Simulation summary

With PBE+D3(BJ), we obtain for Mo3 S5 Ta1 Te3 in Pm, No. 6 (+1.6% [100] uniaxial strain) a volume of 20.2 A^3/atom.
With EAM (force field), we obtain for Co6 Ti1 W1 in P4/mmm, No. 123 ((001) biaxial strain, ε_∥ = +2.25%, ε_⊥ = 0) an energy relative to the unstrained structure of 13.12 meV per atom and a mean in-plane stress σ_∥ (positive = tensile) of 7.191 GPa.
Calculations on Li2Si2O5 in Ccc2 (+3% biaxial strain in the (001) plane) with HSE06@PBE yield a calculated electronic band gap of 6.93 eV.
With r²SCAN, we obtain for SnC (tin carbide) in I-4m2, No. 119 (remark: doubtful) a N(E) within ~0.2 eV of E_F of 0.150 states/eV per atom.
With GGA-PBE, we obtain for Co2 Hg1 Ti1 in Fm-3m, No. 225 (at the lattice parameters of TiCo2Sn) a wavenumber of the lowest-lying optical phonon at the Brillouin zone centre (negative if imaginary) of 179.5 1/cm.
With GGA-PBE, we obtain for AlB2 (aluminum diboride) in P6/mmm, No. 191 a ρ_0λ along c of 6.748 10⁻¹⁶ Ω m².
Calculations on Hf1 S4 Sn1 in Cmmm, No. 65 with r²SCAN yield a N(E) within ~0.2 eV of E_F of 0.031 states/eV per atom.
Calculations on ordered Sn0.75Ge0.25O2 in C2/m, No. 12 ((001) in-plane biaxial strain of -3%) with PET-OMat-S (machine-learned potential) yield a volume of 11.6 A^3/atom.
With r²SCAN, we obtain for Co2 Mg2 O5 Zn1 in P1, No. 1 a largest on-site spin moment of 2.600 Bohr magnetons.
With r²SCAN, we obtain for In2 Mn1 O4 in Fd-3m, No. 227 ((001) in-plane biaxial strain of +1.5%) a wavenumber of the lowest-lying optical phonon at the Brillouin zone centre (negative if imaginary) of 80.76 1/cm.
With GGA-PBE, we obtain for NaAsF6 (sodium hexafluoroarsenate) in Fm-3m, No. 225 (at the lattice parameters of NaSbF6) a calculated direct gap E_g,dir of 4.255 eV.
With GGA-PBE, we obtain for Ba2MnHgS4 in P4/mmm (spins ferromagnetic) a calculated electronic band gap of 0.00 eV.